Computed values

LaLi in No. 221 was studied in PET-OMAD-S (machine-learned potential), where its single-crystal elastic constant C11 equals 19.53 GPa, its single-crystal elastic constant C12 equals 22.69 GPa and its single-crystal elastic constant C44 equals 17.90 GPa.